Computed values

AsNbO4 [P-1], neutral Cu interstitial, 36-atom cell, from the pure elements by r²SCAN+D3(BJ)-ATM (remark: doubtful: it includes the strain energy of another functional's geometry) -> formation energy 1.85 eV
CuIn5S4Se4 [P-42m], neutral In vacancy (next to 4 Se), 28-atom cell, from the pure elements by HSE06 (remark: doubtful: it includes the strain energy of another functional's geometry) -> formation energy 3.68 eV